Simulation summary

Calculations on an O vacancy near the interface of amorphous ZrO2 on amorphous Al2O3 (5.4 Å into the amorphous ZrO2 from interface 1) with TASK (remark: one site in one model; the glass itself may hold the carrier; a lower structure may be missing; the same calculation in HSE06 missed its lab check) yield a transition level above valence band of amorphous ZrO2 (+2/0) of 3.68 eV.